Calculated properties

We ran harmonic transition-state theory on r2SCAN+rVV10//rev-vdW-DF2 on *Rh(CH2CHCH2)3 → *Rh(CH2CHCH2)2(CH2CHCH) + *H over Rh(100) (remark: the same calculation in rev-vdW-DF2 missed its lab check on barriers; a bond is so stretched that an adsorbate may be little more than its pieces; it probably has a faster way to split) and found that its log10 of the rate constant of the forward reaction in s⁻¹ at 200 °C is 11.5, its log10 of the rate constant of the forward reaction in s⁻¹ at 300 °C is 11.8, its log10 of the rate constant of the forward reaction in s⁻¹ at 400 °C is 12.1 and its log10 k_b (s⁻¹ per site, unit coverages) at 300 °C is 5.2.

When N2H4* → 2 NH2* on I-precovered Mo(110) (6.2 I/nm²) (supercell area of 1.12 nm²) is calculated with harmonic transition-state theory on optB88-vdW//rev-vdW-DF2 (remark: the same calculation in rev-vdW-DF2 missed its lab check on clean surfaces' barriers; only an estimate, as no saddle converged), the log10 of the rate constant of the forward reaction in s⁻¹ at 200 °C is 7.4, the log10 of the rate constant of the forward reaction in s⁻¹ at 300 °C is 8.5, the log10 of the rate constant of the forward reaction in s⁻¹ at 400 °C is 9.3 and the log10 k_b (s⁻¹ per site, unit coverages) at 300 °C is -14.1.

We ran harmonic transition-state theory on rev-vdW-DF2 on the reaction Al(C2H5)3* → Al(C2H5)2* + C2H5* on Al/Ir-terminated IrAl(110) precovered with 3.9 C2H5 per nm² (supercell area of 1.02 nm²) (remark: this method missed its lab check on clean surfaces' barriers; an adsorbed state may be short-lived; it may split as it lands; may be too fast, as any rise to the separated fragments isn't counted) and found that its log10 of the rate constant of the forward reaction in s⁻¹ at 200 °C is 9.6, its log10 of the rate constant of the forward reaction in s⁻¹ at 300 °C is 10.1 and its log10 of the rate constant of the forward reaction in s⁻¹ at 400 °C is 10.4.

We ran harmonic transition-state theory on optB88-vdW//rev-vdW-DF2 on the reaction Ir(acac)3* → Ir(CH3C(O)CC(CH3)O)(acac)2* + H* on Ir(111) precovered with 3.1 C2H5 per nm² (1.61 nm² cell, acac: acetylacetonate) (remark: the same calculation in rev-vdW-DF2 missed its lab check on clean surfaces' barriers; the barrier may be too high, as the path starts above the reactants' lowest state; may be too fast, as any rise to the separated fragments isn't counted) and found that its log10 of the rate constant of the forward reaction in s⁻¹ at 200 °C is 4.1, its log10 of the rate constant of the forward reaction in s⁻¹ at 300 °C is 5.5 and its log10 of the rate constant of the forward reaction in s⁻¹ at 400 °C is 6.6.

We ran harmonic transition-state theory on optB88-vdW//rev-vdW-DF2 on the reaction SiH2I2* → SiH2I* + I* on Si-terminated MnP-type RhSi(011) (axes b < a < c) precovered with 4.4 CH2CHCH2 per nm² (supercell area of 1.58 nm²) (remark: the same calculation in rev-vdW-DF2 missed its lab check on clean surfaces' barriers; the layer rearranges into a higher form than its reference, and a lower one may exist; a lower path may have been missed; the saddle is mainly another motion than the bond's breaking) and found that its log10 of the rate constant of the forward reaction in s⁻¹ at 200 °C is -11.3, its log10 of the rate constant of the forward reaction in s⁻¹ at 300 °C is -7.2, its log10 of the rate constant of the forward reaction in s⁻¹ at 400 °C is -4.3, its log10 k_b (s⁻¹ per site, unit coverages) at 300 °C is -6.8 and its log₁₀ of the reaction probability per gas-surface collision at 300 °C, without blocking by the layer is -18.9.

When the reaction Si2H6* → SiH3SiH2* + H* on Si-terminated Mo3Si(110) precovered with 3.7 PF3 per nm² (1.35 nm² cell) is calculated with harmonic transition-state theory on optB88-vdW//rev-vdW-DF2 (remark: the same calculation in rev-vdW-DF2 missed its lab check on clean surfaces' barriers; the layer rearranges into a higher form than its reference, and a lower one may exist), the log10 of the rate constant of the forward reaction in s⁻¹ at 200 °C is 12.4, the log10 of the rate constant of the forward reaction in s⁻¹ at 300 °C is 12.5, the log10 of the rate constant of the forward reaction in s⁻¹ at 400 °C is 12.7, the log10 k_b (s⁻¹ per site, unit coverages) at 300 °C is 9.7 and the log₁₀ of the reaction probability per gas-surface collision at 300 °C, without blocking by the layer is 0.0.

When the reaction AlH2* + CuI* → AlH2I* + Cu* on Cu(111) is calculated with harmonic transition-state theory on optB88-vdW//rev-vdW-DF2 (remark: the same calculation in rev-vdW-DF2 missed its lab check on barriers), the log10 of the forward rate coefficient in s⁻¹ per surface site at 200 °C, for unit coverages of the reactants is 11.4, the log10 of the forward rate coefficient in s⁻¹ per surface site at 300 °C, for unit coverages of the reactants is 11.6, the log10 of the forward rate coefficient in s⁻¹ per surface site at 400 °C, for unit coverages of the reactants is 11.7 and the log10 k_b (s⁻¹ per site, unit coverages) at 300 °C is 11.7.

We ran harmonic transition-state theory on optB88-vdW//rev-vdW-DF2 on the reaction Ni(cyclo[CCHCHCHCH])* → Ni* + cyclo[CCHCHCHCH]* on Ni/Si-terminated NiSi(010) (axes b < a < c) (remark: the same calculation in rev-vdW-DF2 missed its lab check on barriers; the saddle has no imaginary mode on a rigid slab) and found that its log10 of the rate constant of the forward reaction in s⁻¹ at 200 °C is 8.4, its log10 of the rate constant of the forward reaction in s⁻¹ at 300 °C is 9.2, its log10 of the rate constant of the forward reaction in s⁻¹ at 400 °C is 9.7 and its log10 k_b (s⁻¹ per site, unit coverages) at 300 °C is 7.9.